First-principles data

an O vacancy in amorphous InGaZnO4 of low density (5.24 g/cm³) (168-atom sample no. 1) was studied in HSE06 (relaxed in HSE06) + transition-state theory with r²SCAN prefactors (remark: a learned potential made the glass; not checked against measurements; corrected for the glass's own relaxation), where its activation energy of the defect's diffusivity (charge +2, 100 to 400 °C) equals 1.33 eV and its log10 of the diffusivity's Arrhenius prefactor in cm²/s (charge +2, 100 to 400 °C) equals -2.1. oxygen vacancy in 1:1:4 amorphous In-Ga-Zn oxide (In:Ga:Zn cation ratio) (model 2 (156 atoms/cell)) was studied in HSE06 (relaxed in HSE06) + transition-state theory with r²SCAN prefactors (remark: a learned potential made the glass; not checked against measurements; corrected for the glass's own relaxation), where its activation energy of the defect's diffusivity (charge +2, 100 to 400 °C) equals 1.52 eV and its log10 of the diffusivity's Arrhenius prefactor in cm²/s (charge +2, 100 to 400 °C) equals 0.7. hydrogen interstitial (H_i) in amorphous In-Ga oxide with In:Ga = 2:1 (model 4 (180 atoms/cell)) was studied in DD-PBE0 + transition-state theory with r²SCAN prefactors (remark: a learned potential made the glass; the activation energy is too high, to judge by measurements), where its activation energy of the defect's diffusivity (charge +1, 100 to 400 °C) equals 1.20 eV and its log10 of the diffusivity's Arrhenius prefactor in cm²/s (charge +1, 100 to 400 °C) equals -1.9. oxygen vacancy in 4:2:3 amorphous In-Ga-Zn oxide (In:Ga:Zn cation ratio) (model 2 (168 atoms/cell)) was studied in HISS + transition-state theory with r²SCAN prefactors (remark: a learned potential made the glass; not checked against measurements), where its activation energy of the defect's diffusivity (charge +2, 100 to 400 °C) equals 1.42 eV and its log10 of the diffusivity's Arrhenius prefactor in cm²/s (charge +2, 100 to 400 °C) equals -1.2.